First-principles data

TiCoRhGe (F-43m) by r2SCAN meta-GGA => max. atomic moment 1.62 Bohr magnetons, net magnetization 0.43 T, absolute value of the spin polarization at E_F 100 %, E(lowest non-FM order) − E(FM) 33 meV per magnetic atom
NaBiO2 (C2/c), element: Na by PBEsol, harmonic => minimum PBEsol ω_opt at Γ (< 0 if imaginary) 74 cm^-1, GGA-PBEsol frequency of the top Gamma-point phonon excluding the LO shift 450 cm^-1, PBEsol frequency of the softest cell-doubling mode (negative values denote imaginary modes) 35 cm^-1, most negative imaginary-mode wavenumber calculated with the PBEsol functional (0 if none) 0 cm^-1, PBEsol highest phonon frequency ω_max 560 cm^-1, average phonon wavenumber in GGA-PBEsol 229 cm^-1